r²SCAN+rVV10 gives CrNi3Zn2 (space group P4/mmm) (on the lattice of MoNi3Zn2) a density of states within about 0.2 eV of the Fermi energy of 0.716 states/eV per atom.
OFR2 predicts that TiCu2Si (space group P4/mmm) has a density of states within about 0.2 eV of the Fermi energy of 0.592 states/eV per atom and a mean Fermi velocity ⟨v_F⟩ of 3.723 10⁵ m/s.